DFT results

## Pt$_4$B$_3$ (platinum boride) in C2/c, (100) face, top layer Pt, then B and, on the other side, top layer B, then Pt
DFT-r2SCAN results
average surface formation energy: 1.18 J m-2
half the trace of the mean surface stress tensor (tensile positive): 5.0 N/m

## Ba$_4$Bi$_3$O$_{10}$ (barium bismuth oxide) in I4/mmm, (103) face, top layer BiO, then O and, on the other side, top layer BiO, then O and O
DFT-r2SCAN results
average surface formation energy: 0.54 J m-2
half the trace of the mean surface stress tensor (tensile positive): 1.1 N/m

## Sc3AgAl3Si2 in P-62m, (11-21) surface, ending in 2 Si over 2 Sc and, on the other side, ending in AgAl over Sc
DFT-r2SCAN results
average surface formation energy: 1.23 J m-2
half the trace of the mean surface stress tensor (tensile positive): 2.0 N/m

## Zr-Rh-Bi compound Zr$_6$RhBi$_2$ in P-62m, (11-20) face, top layer Zr, then 2 Zr and, on the other side, top layer 2 Zr, then RhBi$_2$
DFT-r2SCAN results
average surface formation energy: 1.41 J m-2
half the trace of the mean surface stress tensor (tensile positive): 0.4 N/m

## Mg-Zr compound MgZr$_2$ in R-3m, (0001) face, top layer Zr, then Zr and, on the other side, top layer Mg, then Zr
DFT-r2SCAN results
average surface formation energy: 1.26 J m-2
half the trace of the mean surface stress tensor (tensile positive): 1.1 N/m

## Ti$_5$C$_4$O(10-11) in R-3m, top layer Ti, then C, Ti, Ti, C and C and, on the other side, top layer Ti, then C, Ti, O and C
DFT-r2SCAN results
average surface formation energy: 3.00 J m-2
half the trace of the mean surface stress tensor (tensile positive): 1.0 N/m

## Mg-Ga compound Mg$_2$Ga in P-62c, (10-11) face, top layer Mg, then Mg and Ga and, on the other side, top layer Mg, then Ga
DFT-r2SCAN results
average surface formation energy: 0.80 J m-2
half the trace of the mean surface stress tensor (tensile positive): 0.7 N/m

## HgC4N3H5Cl2 in P21/m, (011) surface, ending in Cl (out of HCl2) over Hg and, on the other side, ending in H over NH2, HCl (out of HCl2) and C3N
r2SCAN+rVV10 results
average surface formation energy: 0.18 J m-2
half the trace of the mean surface stress tensor (tensile positive): 0.0 N/m